Computed values

According to ωB97M-V//PBE0-D3(BJ), the gas-phase reaction Mo(NMe2)5 → Mo(NMe2)4 + NMe2 (remark: not checked against measurements) has a bond dissociation energy at 298 K (as an enthalpy) of 108.4 kJ mol⁻¹, a ΔGr at 298 K and 1 bar of 49 kJ mol⁻¹, a ΔGr at 500 K and 1 bar of 11 kJ mol⁻¹ and a ΔGr at 700 K and 1 bar of -26 kJ mol⁻¹.

According to CCSD(T)//PBE0-D3(BJ), the gas-phase reaction SbCl3(NH2Me) → SbCl3 + MeNH2 (remark: not checked against measurements) has a bond dissociation energy at 298 K (as an enthalpy) of 50.1 kJ mol⁻¹.

According to PBE0-D3(BJ), the gas-phase reaction HfEt4 → HfEt3 + Et (remark: not checked against measurements) has a bond dissociation energy at 298 K (as an enthalpy) of 302.3 kJ mol⁻¹ and a reaction entropy ΔSr (298 K, 1 bar) of 179 J/(mol K).

At the ωB97M(2)//PBE0-D3(BJ) level, the gas-phase reaction ReCp(CO)2(OH2) → ReCp(CO)2 + H2O (remark: not checked against measurements) shows a bond dissociation energy at 298 K (as an enthalpy) of 104.8 kJ mol⁻¹.

According to PBE0-D3(BJ), the gas-phase reaction Rh(Me-amd)(cod) → Rh(Me-amd) + cod (Me-amd: N,N'-dimethylacetamidinato, cod: 1,5-cyclooctadiene) (remark: not checked against measurements; a ground state's spin is unsure) has a bond dissociation energy at 298 K (as an enthalpy) of 371.5 kJ mol⁻¹ and a reaction entropy ΔSr (298 K, 1 bar) of 217 J/(mol K).

According to PBE0-D3(BJ), the gas-phase reaction ZnH(OiPr) → Zn(OiPr) + H has a bond dissociation energy at 298 K (as an enthalpy) of 323.9 kJ mol⁻¹ and a reaction entropy ΔSr (298 K, 1 bar) of 113 J/(mol K).

According to ωB97M(2)//PBE0-D3(BJ), the gas-phase reaction ZrCl3(dmae) → ZrCl3 + dmae (dmae: 2-dimethylaminoethoxo) (remark: not checked against measurements) has a bond dissociation energy at 298 K (as an enthalpy) of 554.2 kJ mol⁻¹.

According to ωB97M-V//PBE0-D3(BJ), the gas-phase reaction SiMe3(OH) → SiMe3 + OH (remark: not checked against measurements) has a bond dissociation energy at 298 K (as an enthalpy) of 550.5 kJ mol⁻¹, a ΔGr at 298 K and 1 bar of 506 kJ mol⁻¹, a ΔGr at 500 K and 1 bar of 475 kJ mol⁻¹ and a ΔGr at 700 K and 1 bar of 445 kJ mol⁻¹.

According to CCSD(T)//PBE0-D3(BJ), the gas-phase reaction MoCl5(C2H4) → MoCl5 + C2H4 has a bond dissociation energy at 298 K (as an enthalpy) of 22.8 kJ mol⁻¹.

According to r2SCAN-D4//PBE0-D3(BJ), the gas-phase reaction GaCl2(SH) → GaCl2 + SH (remark: not checked against measurements) has a bond dissociation energy at 298 K (as an enthalpy) of 326.5 kJ mol⁻¹.

At the PBE0-D3(BJ) level, the gas-phase reaction SnCp2 → SnCp + Cp (remark: not checked against measurements) shows a bond dissociation energy at 298 K (as an enthalpy) of 267.4 kJ mol⁻¹ and a reaction entropy ΔSr (298 K, 1 bar) of 205 J/(mol K).

According to ωB97M-V//PBE0-D3(BJ), the gas-phase reaction WCl5(NHMe2) → WCl5 + HNMe2 (remark: this method missed its lab check; spin-orbit coupling is treated only roughly) has a bond dissociation energy at 298 K (as an enthalpy) of 128.7 kJ mol⁻¹, a ΔGr at 298 K and 1 bar of 78 kJ mol⁻¹, a ΔGr at 500 K and 1 bar of 44 kJ mol⁻¹ and a ΔGr at 700 K and 1 bar of 11 kJ mol⁻¹.